DFT results

[r²SCAN] K2NbO3(OH) (Cm): E_form = -2.27 eV/atom
[r²SCAN+rVV10] CrWO4 (C2/m): average volume per atom = 10.4 Å^3/atom